Task: estimate the r²SCAN+rVV10 on rev-vdW-DF2 geometries result for an ordered monolayer of the alkyne C10H18 (R-C≡CH → RCC* + ½ H2, R = octyl) on clean Co(0001) single-crystal surface (4.76 molecules/nm², 1 per cell) (remark: not checked against measurements; uncertain by about 0.2 μB).
Answer: change in the ferromagnetic slab's spin moment on coating -0.5 μB per molecule